1. Al(CH$_3$)$_3$Cl* → Al(CH$_3$)$_2$Cl* + CH$_3$* on Ru(0001): RPBE//rev-vdW-DF2 (remark: a bond is so stretched that an adsorbate may be little more than its pieces; the path may not begin at the reactant's pose; only an estimate, as no saddle converged; further bonds break past the saddle) energy barrier for the surface reaction from the adsorbed initial state 1.13 eV
2. the reaction Al(C2H5)(acac)* → Al(C2H5)* + acac* on Al/Ni-terminated NiAl(110), acac: acetylacetonate: optB88-vdW//rev-vdW-DF2 (remark: the same calculation in rev-vdW-DF2 missed its lab check) energy barrier for the surface reaction from the adsorbed initial state 1.11 eV
3. reaction Hf(N(CH3)2)2(NH2)* → Hf(N(CH3)2)2(NH)* + H* on Hf/N-terminated HfN(100): RPBE//rev-vdW-DF2 (remark: the program warned about an electronic state; the barrier may be too low, as DFT didn't follow the whole path) energy barrier for the surface reaction from the adsorbed initial state 0.84 eV
4. Sc(C$_2$H$_4$)I$_2$* dissociation into ScI$_2$* and C$_2$H$_4$* on the Al/Sc-terminated Al$_3$Sc(111) surface: r²SCAN+rVV10//rev-vdW-DF2 (remark: the same calculation in rev-vdW-DF2 missed its lab check) energy barrier for the surface reaction from the adsorbed initial state 0.58 eV
5. elementary step CH$_3$CH$_2$OH* + * → CH$_3$CH$_2$O* + H* on Co(0001): RPBE//rev-vdW-DF2 energy barrier for the surface reaction from the adsorbed initial state 0.88 eV, apparent activation barrier, referenced to the gas-phase reactant 0.95 eV
6. the reaction CH3O* → CH3* + O* on Si-terminated TaSi2(10-12): rev-vdW-DF2 (remark: this method missed its lab check; a structure isn't fully relaxed; the surface itself rearranges) energy barrier for the surface reaction from the adsorbed initial state 1.29 eV
7. the reaction CH3C(CH3)O* → CH3CCH3* + O* on Si-terminated C54-TiSi2(111): r²SCAN+rVV10//rev-vdW-DF2 (remark: the same calculation in rev-vdW-DF2 missed its lab check) energy barrier for the surface reaction from the adsorbed initial state 0.52 eV, apparent activation barrier, referenced to the gas-phase reactant -0.72 eV
8. elementary step RuCl(CO)* → RuCl* + CO* on the Ru/Si-terminated (110) surface of RuSi in the CsCl structure type: optB88-vdW//rev-vdW-DF2 (remark: the same calculation in rev-vdW-DF2 missed its lab check) energy barrier for the surface reaction from the adsorbed initial state 0.83 eV